When Ga$_{3}$P$_{2}$As [P3m1, trigonal] is calculated with HSE06@PBE, the calculated electronic band gap is 1.75 eV.

We ran DFT (PBE) on Sn substituting for As in In4PAs2Sb [Amm2] (25% Sn) and found that its lattice parameter along the a axis is 4.447 Å, its lattice parameter b is 8.993 Å, its c is 12.51 Å, its doped-site bond distance d$_{avg}$, averaged over the 4 nearest neighbours is 2.797 Å and its atomic volume change ΔΩ/Ω$_{0}$ is 2.562 %.

When a sheet of SnSSe [Pm] (1 layer) is calculated with PBE+D3, the directional harmonic mean hole mass ⟨1/m$_{h}$*⟩⁻¹ is 0.363 m_0.

When a (11$\bar{2}$0) slab of high-pressure rhombohedral KO$_{3}$Cl (d$_{slab}$ = 8.6 Å) is calculated with HSE06@PBE, the ionisation energy is 7.52 eV.

We ran PET-OMat-S (machine-learned potential) on HfSnS4 [Imma] and found that its bulk modulus K is 37 GPa.

When a (10$\bar{1}$1) slab of hR3-CaSi$_{2}$ (d$_{slab}$ = 16.1 Å) is calculated with SevenNet-0 (machine-learned potential), the specific surface energy is 0.71 J/m2.

We ran MACE-MPA-0 (machine-learned potential) on the point defect $\mathrm{Cd_{Mg}}^{×}$ in Mg$_{2}$Cd$_{2}$SeTe$_{3}$ [Pmmm, orthorhombic] (32-atom simulation cell, with respect to the elemental phases) and found that its formation energy is 1.10 eV.

We ran SCAN on Zn$_{2}$Ge$_{2}$As$_{3}$P [C2, monoclinic] (remark: doubtful: it includes the strain energy of another functional's geometry) and found that its enthalpy of mixing ΔH$_{mix}$ from the I$\bar{4}$2d end members ZnGeAs$_{2}$ and ZnGeP$_{2}$ is 3.401 meV atom⁻¹.

When an atomically thin sheet of 2H beta-GaSe (1L) is calculated with PET-OMAD-S+D3(BJ) (machine-learned potential), the formation enthalpy is -0.43 eV/atom.

When the point defect $\mathrm{V_{Se}}^{×}$ (site 3 of 3) in W$_{2}$Se$_{3}$Te [P$\bar{1}$, triclinic] (24-site supercell) is calculated with rev-vdW-DF2, the average outward breathing displacement of the defect's nearest neighbours is -0.098 Å and the largest displacement of a host atom is 0.118 Å.

When a (100) slab of In$_{2}$GaSb$_{3}$ [Imm2, orthorhombic] (d$_{slab}$ = 9.0 Å) is calculated with DFT (r2SCAN), the specific surface energy is 0.46 J/m2.

We ran PBE0 on the point defect $\mathrm{Bi_{Sn}}$ in SnSiC$_{2}$ [P6$_{3}$mc, hexagonal] (12.5% Bi-doped) and found that its calculated widest DOS gap near the Fermi level E$_{F}$ is 0.940 eV and its calculated energy of the lowest unoccupied state relative to the highest occupied state is 0.000 eV.